InGaZnO₄ in a low-density amorphous state at 4.75 g/cm³, In atom (bonded to 5 O; 2.98 Å from the defect) at interstitial H (charge +1; as a hydroxyl; nearest metals Zn at 2.5 Å, In at 2.6 Å, Zn at 2.6 Å, In at 2.8 Å and In at 3.0 Å) | DFT-r2SCAN (remark: such values missed their lab check, which had only other elements; a learned potential made the glass) | nuclear quadrupole interaction constant C_Q(¹¹⁵In) -114 MHz | electric field gradient asymmetry parameter 0.70